We ran r2SCAN+U on CoVSiO5 in Cc and found that its mean atomic volume is 11.2 Å³ per atom. When RbNaSn2O3 in R32 is calculated with DFT (r2SCAN), the mean atomic volume is 20.8 Å³ per atom. We ran DFT (PBE) on Sc3Ni3As2S in P-62m and found that its mean atomic volume is 15.0 Å³ per atom. We ran r2SCAN+D4 on AuAsF8 in P-1 and found that its mean atomic volume is 14.1 Å³ per atom.